{"compound": "AlCoLi2O4", "space_group": "P2/m, No. 10", "method": "PBEsol", "B0 [GPa]": 152}
{"compound": "Cu4ZnZr", "space_group": "F-43m, No. 216", "method": "HSE06", "B0 [GPa]": 129}
{"compound": "BaCd2O2S2Sr", "space_group": "P3m1, No. 156", "method": "PBEsol", "B0 [GPa]": 60}
{"compound": "In3AlP3Sb", "space_group": "R3m", "method": "PET-OMAD-S (machine-learned potential)", "B0 [GPa]": 61}
{"compound": "NiIn2", "space_group": "I4/mcm", "method": "HSE06", "B0 [GPa]": 83}
{"compound": "AlLaMgY", "space_group": "F-43m, No. 216", "method": "PBEsol", "B0 [GPa]": 51}
{"compound": "CaGeMg", "space_group": "P4/nmm, No. 129", "method": "HSE06", "B0 [GPa]": 49}
{"compound": "RuAl2", "space_group": "Fddd", "method": "PET-OMAD-S (machine-learned potential)", "B0 [GPa]": 165}
{"compound": "CaGeTa", "space_group": "P4/nmm, No. 129", "method": "PET-OMAD-S (machine-learned potential)", "B0 [GPa]": 72}
{"compound": "Mg3O7Zn4", "space_group": "R3m, No. 160", "method": "MACE-MPA-0 (machine-learned potential)", "B0 [GPa]": 124}
{"compound": "Al2BGaN4", "space_group": "I-4, No. 82", "method": "PBEsol", "B0 [GPa]": 231}
{"compound": "Sc3Pd2Ga3Si", "space_group": "P-62m", "method": "HSE06", "B0 [GPa]": 109}
{"compound": "As2In4NP", "space_group": "R3m, No. 160", "method": "PET-OMAD-S (machine-learned potential)", "B0 [GPa]": 66}
{"compound": "BiMg2Na3O6", "space_group": "C2/m, No. 12", "method": "MACE-MPA-0 (machine-learned potential)", "B0 [GPa]": 86}
{"compound": "Ag4CaPd", "space_group": "F-43m, No. 216", "method": "PBEsol", "B0 [GPa]": 95}
{"compound": "MnPt5", "space_group": "P4/mmm, No. 123", "method": "PBEsol", "remark": "not the ground state", "B0 [GPa]": 244}
{"compound": "AsLu2O8P", "space_group": "I-4m2, No. 119", "method": "PET-OMAD-S (machine-learned potential)", "B0 [GPa]": 134}
{"compound": "Ag5Ca3La3Mg", "space_group": "Imm2, No. 44", "method": "PET-OMAD-S (machine-learned potential)", "B0 [GPa]": 44}
{"compound": "IrLiS2", "space_group": "P-3m1, No. 164", "method": "PET-OMAD-S (machine-learned potential)", "B0 [GPa]": 73}
{"compound": "CaCoH6Li", "space_group": "F-43m, No. 216", "method": "PBEsol", "B0 [GPa]": 50}
{"compound": "As3SbSn4Sr2", "space_group": "Cm, No. 8", "method": "PBEsol", "B0 [GPa]": 45}
{"compound": "Pd2NiGa", "space_group": "P4/mmm", "method": "PBEsol", "B0 [GPa]": 190}
{"compound": "As2BeK2Rb2", "space_group": "R-3m, No. 166", "method": "PBEsol", "B0 [GPa]": 16}
{"compound": "Ca4F5H3", "space_group": "P-43m, No. 215", "method": "r2SCAN", "B0 [GPa]": 72}